Calculated properties

When a L12 Pd$_{3}$Fe(111) slab (Pm$\bar{3}$m) (8.8 Å thick) is calculated with PBEsol, the mean nearest-neighbor separation is 2.611 Å, the height difference between the highest and lowest nuclei in the film is 6.655 Å and the minimum atomic pair distance r$_{min}$ is 2.601 Å.
We ran CHGNet 0.3.0+D3(BJ) (machine-learned potential) on a rhombohedral AgLiCl$_{2}$(11$\bar{2}$0) slab (R3m) (4.0 Å thick) and found that its E$_{surf}$ is 0.21 J/m2.
We ran PET-OMat-S (machine-learned potential) on the (010) surface of GeSi2N4 (P21/m) (5.9 Å film) and found that its E$_{surf}$ is 2.33 J/m2.
We ran PBEsol on a trigonal ordered Sn$_{0.25}$Si$_{0.75}$C(11$\bar{2}$0) slab (P3m1) (6.4 Å thick) and found that its E$_{surf}$ is 2.20 J/m2.
When W$_\text{Se}$ (q = 0) (site 1 of 3) in trigonal WNbSe$_{3}$Te (P3m1) (24-atom simulation cell, with respect to the elemental phases) is calculated with PET-OMat-S (machine-learned potential) (remark: doubtful: it includes the strain energy of another functional's geometry), the energy of formation is 4.87 eV.
When the (100) surface of Ga2PAs (P-4m2) (13.7 Å film) is calculated with PBEsol, the mean nearest-neighbor separation is 2.378 Å, the height difference between the highest and lowest nuclei in the film is 12.39 Å and the minimum atomic pair distance r$_{min}$ is 2.324 Å.
We ran r²SCAN+D4 on a trigonal ordered Mg$_{0.5}$Zn$_{0.5}$Se(11$\bar{2}$0) slab (P3m1) (8.3 Å thick) and found that its CBM depth below vacuum is 3.32 eV.
Experimentally, AlN (phase not stated) has a band gap of 6.2 eV (298 K, second group's measurement, ±0.1 eV, optical absorption). We ran HSE06 on cubic aluminum nitride (AlN) (Fm$\bar{3}$m) and found that its calculated band gap E$_{g}$ is 5.98 eV.
We ran PET-OMAD-S (machine-learned potential) on monoclinic GaCuAsCl (Cc) and found that its average volume per atom is 22.1 Å³ per atom.
We ran MACE-MPA-0 (machine-learned potential) on monoclinic ordered Hf$_{0.5}$Zr$_{0.5}$GeO$_{4}$ (Pm) and found that its average volume per atom is 11.7 Å³ per atom.
When a tetragonal Ti$_{2}$CN(110) slab (P4/mmm) (6.4 Å thick) is calculated with PBE, the E$_{vac}$ − E$_{F}$ is 3.46 eV.
When Hg$_\text{Ag}$ in rhombohedral Cu$_{3}$AgO$_{2}$ (R$\bar{3}$m) (on 1 of 4 sublattice sites) is calculated with PBE, the substitution energy E$_{sub}$ is 0.14 eV.